Calculated properties

Calculations on Y7B3 (Pmma) with DFT (r2SCAN) yield an E_f of -0.3 eV per atom.